DFT results

DD-PBE0 gives an O vacancy in amorphous In-La oxide (In:La = 5:1) (mean over sites) (remark: a learned potential made the glass; leaves out levels buried in the valence band, so may be too shallow; some of its traps are shallow in r2SCAN, and may ionise in a larger cell) a filled Kohn-Sham defect level relative to the conduction band minimum (charge 0) of -1.64 eV.
r2SCAN meta-GGA gives oxygen vacancy in amorphous aluminum–tin–zinc oxide (Al:Sn:Zn atomic ratio 1:2:4) (site-averaged) (remark: a learned potential made the glass; probably too shallow; leaves out levels buried in the valence band, so may be too shallow) a filled Kohn-Sham defect level relative to the conduction band minimum (charge 0) of -0.83 eV.
HSE06 hybrid DFT gives interstitial H in amorphous In2O3 (in cells of 150 atoms) (site-averaged) (remark: a learned potential made the glass; not checked against measurements; leaves out levels buried in the valence band, so may be too shallow; some of its traps are shallow in r2SCAN, and may ionise in a larger cell) a filled Kohn-Sham defect level relative to the conduction band minimum (charge -1, as a hydroxyl beside two trapped electrons) of -0.39 eV.
HSE06 hybrid DFT gives an O vacancy in amorphous In-W oxide (In:W = 14:1) (mean over sites) (remark: a learned potential made the glass; probably too shallow; leaves out levels buried in the valence band, so may be too shallow; some of its traps are shallow in r2SCAN, and may ionise in a larger cell) a filled Kohn-Sham defect level relative to the conduction band minimum (charge 0) of -0.86 eV.
r2SCAN meta-GGA gives an O vacancy holding one H in amorphous Sn-Zn oxide (Sn:Zn = 1:1) (mean over sites) (remark: a learned potential made the glass; not checked against measurements; leaves out levels buried in the valence band, so may be too shallow; some of its traps are shallow in r2SCAN, and may ionise in a larger cell) a filled Kohn-Sham defect level relative to the conduction band minimum (charge -1) of -0.29 eV.
r2SCAN meta-GGA predicts that interstitial H in amorphous In-Y oxide (In:Y = 5:1) (mean over sites) (remark: a learned potential made the glass; not checked against measurements; leaves out levels buried in the valence band, so may be too shallow; some of its traps are shallow in r2SCAN, and may ionise in a larger cell) has a filled Kohn-Sham defect level relative to the conduction band minimum (charge -1, as a hydroxyl beside two trapped electrons) of -0.27 eV.